Formula & Space group & System & Theory & Result \\
\hline
Ti4Ni4Ge7 & I4/mmm & (211) surface, no spin & DFT (r2SCAN) & E_surf 1.5 J/m^2 \\
Ge2RuY2 & #12 & - & DFT (r2SCAN) & density 6.83 g cm⁻³; energy above the lowest-energy combination of other phases 1 meV per atom; atomization energy per atom 5.34 eV atom⁻¹; Fermi-level density of states 0.50 per eV per atom \\